Calculated properties

ωB97X-D3(BJ) predicts that vapor-phase GeH2 insertion into a bond of BCl3 producing BCl2GeH2Cl has a d(B–Cl) of the broken bond in the product of 3.43 angstrom, a Mayer bond order of the broken B-Cl bond in the product of 0.03, a length of the newly formed B–Ge bond in the product of 2.06 angstrom, a BO_Mayer(B–Ge) of the new bond in the product of 0.93, a length of the newly formed Ge–Cl bond in the product of 2.15 angstrom and a BO_Mayer(Ge–Cl) of the new bond in the product of 1.01.